| formula | symmetry | case | theory | remark | result |
|---|---|---|---|---|---|
| wurtzite ZnS | P63mc | +2% biaxial strain in the (10-10) plane | Stillinger-Weber (force field) | - | E(ε) − E(0) 4.515 meV/atom; average in-plane stress (σ$_{xx}$ + σ$_{yy}$)/2 (tensile > 0) 1.818 GPa |
| orthorhombic YMg$_{5}$ | Cmmm, #65 | [001], [100] shear strain component = +2.4% | PET-OMAD-S (machine-learned potential) | - | E(ε) − E(0) 1.339 meV/atom; tangential stress 0.746 GPa |
| cubic Laves phase Cr$_{2}$Nb | - | uniaxially strained by -0.8% along [001] | PET-OMat-S (machine-learned potential) | - | E(ε) − E(0) 0.491 meV/atom; uniaxial stress σ (positive in tension) -1.346 GPa |
| hexagonal gallium mononitride | - | biaxial ε$_{∥}$ = +1%, (11$\bar{2}$0) plane | PET-MAD-S 1.6 (machine-learned potential) | - | E(ε) − E(0) 2.780 meV/atom; average in-plane stress (σ$_{xx}$ + σ$_{yy}$)/2 (tensile > 0) 3.857 GPa |
| tetragonal bismuth oxyselenide (Bi$_{2}$O$_{2}$Se) | I4/mmm, #139 | uniaxially strained by +0.5% along [100] | PET-OMat-S (machine-learned potential) | - | E(ε) − E(0) 0.142 meV/atom; uniaxial stress σ (positive in tension) 0.525 GPa |
| trigonal AlGa$_{5}$N$_{2}$P$_{4}$ | P3m1, #156 | (11$\bar{2}$0) in-plane biaxial strain of +1.6%, no out-of-plane cell relaxation | PET-OMat-S+D3(BJ) (machine-learned potential) | - | E(ε) − E(0) 6.411 meV/atom; average in-plane stress (σ$_{xx}$ + σ$_{yy}$)/2 (tensile > 0) 3.567 GPa |
| monoclinic scandium orthoniobate (ScNbO$_{4}$) | C2/m, #12 | biaxial ε$_{∥}$ = +1.6%, (001) plane | DFT (PBEsol) | - | E(ε) − E(0) 7.334 meV/atom; average in-plane stress (σ$_{xx}$ + σ$_{yy}$)/2 (tensile > 0) 5.242 GPa |
| tetragonal Mg$_{4}$SeTe$_{3}$ | I$\bar{4}$2m, #121 | (001) in-plane biaxial strain of +1.6%, no out-of-plane cell relaxation | DFT-LDA | - | E(ε) − E(0) 3.704 meV/atom; average in-plane stress (σ$_{xx}$ + σ$_{yy}$)/2 (tensile > 0) 1.339 GPa |
| low cristobalite (silicon(IV) oxide) | - | uniaxially strained by +3% along [001] | r2SCAN-L | - | E(ε) − E(0) 0.298 meV/atom; uniaxial stress σ (positive in tension) 1.296 GPa |
| tetragonal Sc$_{2}$Sr$_{3}$O$_{6}$ | I4/mmm, #139 | biaxial ε$_{∥}$ = +1.2%, (001) plane | vdW-DF3-opt1 | - | E(ε) − E(0) 2.949 meV/atom; average in-plane stress (σ$_{xx}$ + σ$_{yy}$)/2 (tensile > 0) 2.793 GPa |
| orthorhombic silicon(IV) sulfide (SiS$_{2}$) | Pna2$_{1}$, #33 | biaxial ε$_{∥}$ = +0.75%, (001) plane | SCAN+rVV10 | - | E(ε) − E(0) 0.474 meV/atom; average in-plane stress (σ$_{xx}$ + σ$_{yy}$)/2 (tensile > 0) 0.589 GPa |
| monoclinic copper germanium sulphide | - | [001] axis strained by +1.6%, remaining dimensions unchanged | DFT (PBEsol) | - | E(ε) − E(0) 1.898 meV/atom; uniaxial stress σ (positive in tension) 2.100 GPa |
| thortveitite-type YPS | - | biaxial ε$_{∥}$ = -0.75%, (100) plane | r2SCAN meta-GGA | - | E(ε) − E(0) 0.912 meV/atom; average in-plane stress (σ$_{xx}$ + σ$_{yy}$)/2 (tensile > 0) -1.498 GPa |
| wurtz-stannite CdAg$_{2}$SiS$_{4}$ | - | [010], [100] shear strain component = +3.6% | PET-OMAD-S (machine-learned potential) | - | E(ε) − E(0) 1.274 meV/atom; tangential stress 0.527 GPa |
| orthorhombic Cu$_{2}$NiSc$_{3}$ | Cmmm, #65 | biaxial ε$_{∥}$ = +3%, (001) plane | r2SCAN meta-GGA | doubtful | E(ε) − E(0) 13.35 meV/atom |
| cubic Al$_{2}$NiMo | Fm$\bar{3}$m, #225 | biaxial ε$_{∥}$ = +2%, (001) plane | HSE06 hybrid DFT | doubtful | E(ε) − E(0) 8.688 meV/atom |
| orthorhombic GaInSc$_{2}$N$_{4}$ | Cmmm, #65 | biaxial ε$_{∥}$ = +1.2%, (100) plane | DFT (PBEsol) | - | E(ε) − E(0) 4.032 meV/atom; average in-plane stress (σ$_{xx}$ + σ$_{yy}$)/2 (tensile > 0) 5.103 GPa |
| rutile HfO2 | P42/mnm | +1% biaxial strain in the (001) plane | DFT (PBEsol) | - | E(ε) − E(0) 2.687 meV/atom; average in-plane stress (σ$_{xx}$ + σ$_{yy}$)/2 (tensile > 0) 3.745 GPa |
| Pb2Sn2Se2STe | Cm | +3% biaxial strain in the (001) plane | r2SCAN meta-GGA | - | E(ε) − E(0) 7.211 meV/atom; average in-plane stress (σ$_{xx}$ + σ$_{yy}$)/2 (tensile > 0) 1.321 GPa |
| Ba4PbO5 | I4 | +3% biaxial strain in the (001) plane | r2SCAN meta-GGA | - | E(ε) − E(0) 14.26 meV/atom; average in-plane stress (σ$_{xx}$ + σ$_{yy}$)/2 (tensile > 0) 3.477 GPa |
| B1 aluminium nitride | - | uniaxially strained by +0.8% along [111] | DFT (PBEsol) | - | E(ε) − E(0) 1.074 meV/atom; uniaxial stress σ (positive in tension) 5.287 GPa |
| tetragonal InSc$_{2}$N$_{3}$ | I4/mmm, #139 | biaxial ε$_{∥}$ = +0.75%, (001) plane | PET-MAD-S 1.6 (machine-learned potential) | - | E(ε) − E(0) 1.455 meV/atom; average in-plane stress (σ$_{xx}$ + σ$_{yy}$)/2 (tensile > 0) 2.592 GPa |
| monoclinic TeSe$_{2}$ | C2/m, #12 | biaxial ε$_{∥}$ = -3%, (100) plane | rev-vdW-DF2 | - | E(ε) − E(0) 12.51 meV/atom; average in-plane stress (σ$_{xx}$ + σ$_{yy}$)/2 (tensile > 0) -2.210 GPa |
| trigonal SnHfS$_{2}$Te$_{2}$ | P3m1, #156 | uniaxially strained by +3% along [11$\bar{2}$0] | rVV10 | doubtful: two programs disagree under rVV10 | E(ε) − E(0) 3.658 meV/atom |
| rhombohedral LaAlO3 | R-3c | +1.6% biaxial strain in the (10-10) plane | DFT (PBEsol) | - | E(ε) − E(0) 4.698 meV/atom; average in-plane stress (σ$_{xx}$ + σ$_{yy}$)/2 (tensile > 0) 5.308 GPa |
| Cd2HgZnSe3S | Pmm2 | -1.2% biaxial strain in the (001) plane | r2SCAN meta-GGA | - | E(ε) − E(0) 1.217 meV/atom; average in-plane stress (σ$_{xx}$ + σ$_{yy}$)/2 (tensile > 0) -0.625 GPa |
| hcp Ru | P63/mmc | +3% uniaxial strain along [0001], other dimensions held | HSE06 hybrid DFT | doubtful | E(ε) − E(0) 26.10 meV/atom |
| monoclinic SnCdAg$_{2}$STe$_{3}$ | Cm, #8 | uniaxially strained by -1% along [010] | DFT (PBEsol) | - | E(ε) − E(0) 0.400 meV/atom; uniaxial stress σ (positive in tension) -0.422 GPa |
| CdMgSSe | R3m | +0.75% biaxial strain in the (0001) plane | DFT (PBEsol) | - | E(ε) − E(0) 0.807 meV/atom; average in-plane stress (σ$_{xx}$ + σ$_{yy}$)/2 (tensile > 0) 0.679 GPa |
| orthorhombic AlGaAsSb | Pmc2$_{1}$, #26 | (100) in-plane biaxial strain of +1%, no out-of-plane cell relaxation | r2SCAN meta-GGA | - | E(ε) − E(0) 2.492 meV/atom; average in-plane stress (σ$_{xx}$ + σ$_{yy}$)/2 (tensile > 0) 1.510 GPa |
| rhombohedral Zn$_{4}$BeS$_{4}$Te | R3m, #160 | uniaxially strained by -3.6% along [11$\bar{2}$0] | DFT (PBEsol) | - | E(ε) − E(0) 7.709 meV/atom; uniaxial stress σ (positive in tension) -3.444 GPa |
| SrPdAuSi2 | I-4m2 | +2.4% uniaxial strain along [110] | HSE06 hybrid DFT | doubtful: the k-mesh, or the interpolation on it, may be too coarse | E(ε) − E(0) 3.369 meV/atom; uniaxial stress σ (positive in tension) 2.248 GPa |